## Rb₂AuCuTe₂, slab model of the (100) surface, ca. 8 Å thick, in the ordered crystal's own setting
HISS results
remark: doubtful
absorptance of the freestanding film at 589 nm: 0.001 %

## AlB₃N₂P₂ (Cm), freestanding sheet, 2-layer slab
HSE06+D3 results
absorptance of the freestanding film at 589 nm: 0.000 %
absorptance of the freestanding film at 193 nm: 21.92 %